crystal & system & functional & remark & calculated bandgap shift of the undoped host with the same number of holes and a uniform compensating background [eV] & optical mass of the pristine host at the same hole density with compensating jellium [m₀] & unscreened plasmon energy of the undoped host at matched hole density in a homogeneous neutralizing background [eV] \\
\hline
SiGe (F-43m) with In on 6.25% of the Ge sites (1.5×10²¹ cm⁻³) & ordered alloy, periodic array of neutral dopants, at the undoped r2SCAN lattice, no spin-orbit coupling & r²SCAN & the same calculation in HSE06 missed its lab check & 0.032 & 0.349 & 2.41 \\